DFT results

Crystal; Space group; System; Method; Remark; ΔE relative to the C2 ordered structure (100% unlike pairs) [meV/atom]
monoclinic YScSi2O7; C2/m; C2 ordering, 67% unlike pairs; AM05; doubtful: it includes the strain energy of another functional's geometry; 0.674